Calculated properties

Mg(VO)2(PO4)2·4H2O [I4/m] / r2SCAN+U / dE_g/dP: 2.6 meV/GPa / calculated change in band gap per unit volumetric strain: -0.21 eV / calculated direct band gap deformation potential ∂Eg,dir/∂ln V: -0.30 eV / d ln μ/d ln V of the magnetic moment μ: 0.25 / modulus of hydrostatic compression: 78.6 GPa
CuLi₃O₃ [P4₂/mnm, No. 136] / r²SCAN / dE_g/dP: 11.9 meV/GPa / calculated change in band gap per unit volumetric strain: -1.02 eV / calculated direct band gap deformation potential ∂Eg,dir/∂ln V: -0.23 eV / modulus of hydrostatic compression: 86.2 GPa
AgRb₃S₂ [R3̄c, No. 167] / r2SCAN+rVV10 / dE_g/dP: 112 meV/GPa / calculated change in band gap per unit volumetric strain: -2.29 eV / calculated direct band gap deformation potential ∂Eg,dir/∂ln V: -2.29 eV / modulus of hydrostatic compression: 20.5 GPa
O₅TaV [Pnma, No. 62] / r²SCAN / dE_g/dP: 8.1 meV/GPa / calculated change in band gap per unit volumetric strain: -1.01 eV / calculated direct band gap deformation potential ∂Eg,dir/∂ln V: -0.47 eV / modulus of hydrostatic compression: 124 GPa